DFT results

bare W(110) surface, reaction Hf(NMe2)4 → Hf(NMe2)3* + NMe2* (Hf(NMe2)4 = tetrakis(dimethylamido)hafnium) at a full inhibitor layer of hexanethiol (bound by HexSH → C6H13S* + ½ H2; 6.1 per nm²), 1.48 nm² cell, gas at 10 Pa; transition-state theory on rev-vdW-DF2//r2SCAN+rVV10 (remark: not checked against measurements; from a constrained structure, not a true saddle; the inhibitors move aside, over an unknown barrier; with estimated vibrations); log10 of the rate constant of the reaction from the adsorbed state in s⁻¹ (250 °C) -119.8
pristine TiN(100), MoCl5 adsorbed on a full inhibitor layer of diethyl disulfide (bound by Et2S2 → 2 C2H5S*; 2.8 per nm²), less one molecule per cell,, 1.78 nm² cell; r2SCAN+rVV10 (remark: not checked against measurements; the adsorbed precursor is ionized, so this holds only at about one per cell); molecular adsorption energy (negative if bound) -1.99 eV
bare Cu(111) surface, tetraisopropoxohafnium adsorbed on a full inhibitor layer of acetic acid (bound by AcOH → C2H3O2* + ½ H2; 6.7 per nm²), less one molecule per cell,, 1.48 nm² cell; r2SCAN+rVV10 (remark: not checked against measurements); molecular adsorption energy (negative if bound) -0.90 eV
amorphous SiO2 with 4.1 OH per nm², bis(ethylcyclopentadienyl)ruthenium adsorbed on a full inhibitor layer of benzoic acid (bound by PhCOOH + OH* → C7H5O2* + H2O; 3.4 per nm²), 1.45 nm² cell, gas at 10 Pa; transition-state theory on optB88-vdW//r2SCAN+rVV10 (remark: not checked against measurements; one patch of a glass that a learned potential made; the slab has a lower form; with estimated vibrations); log10 of the equilibrium fractional coverage by the intact molecule, ignoring reactions (250 °C) -4.6
amorphous HfO₂ with 6.7 OH/nm², reaction O-H* + Mo(NMe2)4 → O-Mo(NMe2)3* + HNMe2 (Mo(NMe2)4 = tetrakis(dimethylamido)molybdenum), 1.19 nm² cell; rev-vdW-DF2//r2SCAN+rVV10 (remark: r2SCAN+rVV10 missed its lab check on barriers; a spin crossing wasn't calculated; its electronic state is in doubt; one patch of a glass that a learned potential made; the path was followed in a higher electronic state); transition-state energy (relative to the separated reactants) -0.84 eV
amorphous MoO₃ surface bearing 4.1 OH groups per square nanometer, a model of the native oxide on Mo metal, reaction Ru(EtCp)2 → C14H17Ru* + H* (by C-H scission; Ru(EtCp)2 = bis(ethylcyclopentadienyl)ruthenium) at a full inhibitor layer of bis(dimethylamino)dimethylsilane (bound by SiMe2(NMe2)2 + H* → SiC4H12N* + C2H7N; 2.0 per nm²), less one molecule per cell,, 1.46 nm² cell, gas at 10 Pa; transition-state theory on optB88-vdW//r2SCAN+rVV10 (remark: not checked against measurements; from a constrained structure, not a true saddle; one patch of a glass that a learned potential made; the adsorbed precursor is ionized, so this holds only at about one per cell; the product can fall back, so it assumes a further step that takes 1 s; with estimated vibrations); log10 of the net rate per site in s⁻¹, ignoring competing reactions (150 °C) -8.0; log10 of the net rate per site in s⁻¹, ignoring competing reactions (250 °C) -8.8; log10 of the net rate per site in s⁻¹, ignoring competing reactions (350 °C) -9.6
Ru(0001) with 1 ML of H in fcc hollow sites, reaction Ru(dmbd)(CO)3 → Ru(dmbd)(CO)2* + CO* (Ru(dmbd)(CO)3 = tricarbonyl(2,3-dimethylbutadiene)ruthenium), 1.01 nm² cell; RPBE//r2SCAN+rVV10 (remark: r2SCAN+rVV10 missed its lab check on barriers; the saddle may be that of another motion); activation barrier (from the adsorbed state) 1.72 eV; transition-state energy (relative to the separated reactants) 2.10 eV
bare cubic TaN(100), distorted, reaction MoO2Cl2 → MoOCl2* + O* at a full inhibitor layer of pyridine (bound by pyridine → C5H4N* + ½ H2; 5.2 per nm²), 1.54 nm² cell, gas at 10 Pa; transition-state theory on rev-vdW-DF2//r2SCAN+rVV10 (remark: not checked against measurements; the adsorbed precursor is ionized, so this holds only at about one per cell; the ideal slab's distortion is peculiar to this cell; the reference layer relaxed to a lower form; with estimated vibrations); Arrhenius activation energy of the reaction from the adsorbed state (400 °C) 1.89 eV; log10 of the rate constant of the reaction from the adsorbed state in s⁻¹ (400 °C) -4.2; log10 of the forward rate per site in s⁻¹, ignoring the reverse reaction (400 °C) -9.9
Si₀.₅Ge₀.₅(100)(2×1) at 1 ML H coverage (one H on each dimer atom), reaction Ge-H* + Si3H8 → Ge-SiH(SiH3)2* + H2, 1.22 nm² cell, gas at 10 Pa; transition-state theory on HSE06-D3(BJ)//r2SCAN+rVV10 (remark: not checked against measurements; one random arrangement of the alloy); Arrhenius activation energy of desorption of the gaseous product (250 °C) 0.00 eV; log10 of the rate constant of desorption of the gaseous product in s⁻¹ (250 °C) 12.2
bare Mo(110) surface, inhibitor layer of iodoethane (bound by EtI → C2H5* + I*), 1.54 nm² cell, 0.7 molecules per nm²; r2SCAN+rVV10; mean length of the C-Mo bonds to the surface 2.43 Å; mean Bader charge of a molecule's largest adsorbed fragment -0.53 e; change in the cell's dipole moment from the uninhibited surface (positive if its positive end points outward) 0.46 e Å
AlN(0001), with NH2 on three in four of the top Al atoms and NH3 on the rest, carrying the product of N-H* + Ru(acac)3 → N-Ru(acac)2* + Hacac, H2 adsorbed, 1.00 nm² cell; r2SCAN+rVV10 (remark: the polar slab has an unscreened field; the precursor's own reaction is doubtful); change in the cell's dipole moment on adsorption (positive if its positive end points outward) 0.00 e Å; zero-point correction to the adsorption energy 0.07 eV; harmonic entropy of adsorption (250 °C, 1 bar) -84 J/(mol K)
disordered RuO2 layer on Ru(0001), with 3.8 OH per nm² (a model of ruthenium's native oxide), carrying the product of O-H* + Ru(tmm)(CO)3 → O-Ru(CO)3(tmm·H)*, reaction Ru(CO)3(tmm·H)* + H2 → RuH(CO)3* + tmm·H2, 1.57 nm² cell; r2SCAN+rVV10 (remark: one patch of a glass that a learned potential made); length of the new Ru-H bond in the product 1.63 Å